First-principles data

[DD-PBE0] oxygen vacancy in amorphous InGaZnO4 (cooling rate 3 K/ps), sample mean (remark: a learned potential made the glass; not checked against measurements): long-range Em from the lowest-energy site in the +2 charge state = 1.65 eV